Calculated properties

| Crystal | Space group | Theory | Result |
|---|---|---|---|
| CaSn$_3$Te$_4$ | #221 | PET-MAD-S 1.6 (machine-learned potential) | Hill shear modulus 22.15 GPa; Hill-averaged Young's modulus 56.11 GPa; highest Γ-point phonon frequency of the simulation cell 159.4 1/cm; ΔE$_{mix}$ vs. Fm$\bar{3}$m SnTe and Fm$\bar{3}$m CaTe 6.405 meV atom⁻¹; VRH Poisson's ratio 0.267; polycrystalline P-wave velocity 3.465 km s⁻¹ |
| SrCaZnN$_2$ | #63 | MACE-MPA-0 (machine-learned potential) | Hill shear modulus 35.43 GPa; Hill-averaged Young's modulus 91.21 GPa; highest Γ-point phonon frequency of the simulation cell 660.4 1/cm; ΔE$_{mix}$ vs. I4/mmm Ca$_2$ZnN$_2$ and I4/mmm Sr$_2$ZnN$_2$ 27.78 meV atom⁻¹; VRH Poisson's ratio 0.287; polycrystalline P-wave velocity 5.381 km s⁻¹ |